Simulation summary

W2In2BC (Amm2); PET-MAD-S 1.6 (machine-learned potential); enthalpy of formation: 0.35 eV per atom